DFT results

DFT (PBEsol) run on α-cristobalite SiO2(101) with 4.9 single silanols per nm², band of the Hf-O stretch of OH bonded to Hf and O (mixed with the skeletal bend at O bonded to Hf and O; one mode per cell) at the reacting site after the step O-HfCl3* + H2O2 → O-HfCl2(OOH)* + HCl (earlier: HfCl4 binds at O-H and loses Cl as HCl), 1.6 nm² cell (remark: not checked against measurements; the product may have lower forms; less sure, as it couples to atoms that were held; rough, from few k-points) finished: sum of the two in-plane components of the infrared intensity per cell = 49 km/mol